DFT results

Formula; Symmetry; Theory; Formation energy [eV per atom]; experimental value
Mg15PtS16; Im-3m; r²SCANh; -1.57; -
Gd3RuO7; Cmcm; r²SCAN+rVV10; -3.02; -
zinc metasilicate (ZnSiO3); Cmme; HSE06; -2.37; ZnSiO3 (phase not stated): formation enthalpy = -1260 kJ/mol (298 K)
SiSeS; P21/c; r²SCAN+rVV10; -0.63; -
Cd4TeS3; P-43m; HSE06+D3; -0.64; -
LaHBr2; P63/mmc; rev-vdW-DF2; -1.65; -
Nb7Zn6; R-3m; r2SCAN; -0.13; -
Rb3In2Sb3; Cmcm; r²SCAN+rVV10; -0.50; -
Sr16V7MoO32; P-1; r²SCAN+U; -2.98; -
Cu2InSe2S; P-3m1; HSE06; -0.39; -
Ni4Al3Si; R3; r2SCAN; -0.63; -
K2ZnGeO4; Pca21; HSE06; -1.76; -